harmonic transition-state theory on optB88-vdW//rev-vdW-DF2 gives the reaction Ru(tmm)* → Ru(CH2C(CH)CH2)* + H* on Ru(0001) (tmm: trimethylenemethane) (remark: the same calculation in rev-vdW-DF2 missed its lab check on barriers) a log10 of the forward rate constant in s⁻¹ (200 °C) of 9.2, a log10 of the forward rate constant in s⁻¹ (300 °C) of 9.9, a log10 of the forward rate constant in s⁻¹ (400 °C) of 10.4 and a log10 of the backward rate constant in s⁻¹ (300 °C, per site at unit coverages) of 6.0.